Task: estimate the r2SCAN+rVV10 result for the etch step (*Si)(*SiH)2SiH + HF(g) → (*Si)(*SiH)SiHF + *SiH2 (HF breaking the Si-Si chain bond) on (110)-oriented silicon in which every top surface atom carries one H atom (computational cell spanning 1.25 nm² in the surface plane) (remark: not checked against measurements).
Answer: ΔE_ads prior to reaction (< 0 when bound) -0.16 eV and energy of the product state with respect to the non-interacting reactants -0.22 eV